Calculated properties

compound  space group  case  method  remark  result  measured
TaCu  R-3m  -  RPBE  -  mean density of states in a window of roughly ±0.2 eV centred on EF 0.755 states/eV per atom; average band velocity magnitude at EF 5.461 10⁵ m/s  -
Sr2Pd2In  P-1  Hg substituting for In, 1 in 6  PET-MAD-S 1.6 (machine-learned potential)  -  substitutional energy 0.19 eV  -
2H-MoS2  P63/mmc  Fe substituting for Mo, 1 in 8  r2SCAN meta-GGA  -  net magnetic moment of the simulation cell (spin only) 2 μ_B; maximum spin magnetic moment on a single atom 2.445 μ_B  -
TiMo2  P21/m  -  EAM (force field)  -  mean atomic volume 16.3 Å³/atom  -
SnGeSeTe  Pmc21  -  GLLB-SC  -  mh* (harmonic average over directions) 0.332 mₑ  -
zircon-type GdVO4  -  Ge-for-vanadium substitution (Ge_V), 16.7% Ge  DFT (PBE)  -  net magnetic moment of the simulation cell (spin only) 41 μ_B; maximum spin magnetic moment on a single atom 6.780 μ_B  -
B2 ScCu  -  (110) face, 13.8 Å film  optB86b-vdW  doubtful: it includes the strain energy of another functional's geometry  surface energy per unit area 1.50 J m⁻²  -
IrPt  R-3m  (10-10) face, 5.5 Å film  PET-MAD-S 1.6 (machine-learned potential)  -  surface energy per unit area 2.24 J m⁻²  -
NbSnS2Se2  Pm  two-dimensional crystal, 3 layers  r2SCAN+rVV10  -  work function Φ 5.56 eV  -
rocksalt ZnO  Fm-3m  (110) face, 9.0 Å film  r2SCAN meta-GGA  -  IP 5.28 eV  ZnO (P63mc): ionisation energy 7.92 eV
BiSbI6  R3  -  DFT (PBEsol)  doubtful: it includes the strain energy of another functional's geometry  mixing energy relative to BiI3 and SbI3 in the R-3 structure 0.378 meV per atom  -
HfZr2Se6  P-31m  two-dimensional crystal, 2 layers  DFT-LDA  -  computed lowest direct band-gap energy E_dir 1.081 eV  -